HSE06 predicts that MgZrV2O6 (P1, No. 1) has a calculated energy gap of 2.88 eV. HSE06 gives Rb2BiMoO4(PO4) (Ibca) a calculated energy gap of 4.75 eV.